DFT results

With r2SCAN+rVV10, we obtain for Pb3SnSe4 (C2/m) an E_form of -0.61 eV/atom.
Calculations on ordered In0.4Ga0.4Al0.2As (I-4m2) (under biaxial strain of +0.8% in the (001) plane) with r2SCAN meta-GGA yield a lowest zone-center optical phonon frequency (negative if imaginary) of 49.95 cm-1.